* BaGa4 (I4/mmm): r²SCAN interband ε<sub>2</sub> at 0.5 eV 48, interband ε<sub>2</sub> at 0.75 eV 36, interband ε<sub>2</sub> at 1 eV 22, interband ε<sub>2</sub> at 1.25 eV 23, interband ε<sub>2</sub> at 1.5 eV 25, interband ε<sub>2</sub> at 2 eV 25